Calculated properties

triclinic ZrNa2Ge2O7 in P-1; r2SCAN+rVV10 (remark: doubtful: it includes the strain energy of another functional's geometry); E_form -2.42 eV atom⁻¹